Formula & Case & Method & Remark & Result \\
\hline
gaseous V(NH2)4 & name: tetraamidovanadium & B2GP-PLYP-D3(BJ)//ωB97X-D3(BJ) & not checked against measurements & vertical ionization potential 6.98 eV; ionization energy (adiabatic) 6.36 eV; AEA 0.42 eV; vertical detachment energy of the anion 1.00 eV \\
gaseous MoO2(Me-amd) & name: (N,N'-dimethylacetamidinato)dioxomolybdenum & PBE0-D3(BJ)//ωB97X-D3(BJ) & not checked against measurements & vertical ionization potential 7.66 eV; ionization energy (adiabatic) 7.26 eV; vertical EA 0.60 eV; AEA 0.96 eV; vertical detachment energy of the anion 1.26 eV \\
gaseous SnF(OH)3 & name: fluorotrihydroxotin & CCSD(T)//ωB97X-D3(BJ) & not checked against measurements & vertical ionization potential 12.27 eV; ionization energy (adiabatic) 11.27 eV; vertical EA 0.49 eV; AEA 1.29 eV; vertical detachment energy of the anion 3.09 eV \\
gaseous CO & name: carbon monoxide & PBE0-D3(BJ)//ωB97X-D3(BJ) & - & vertical ionization potential 14.00 eV; ionization energy (adiabatic) 13.98 eV \\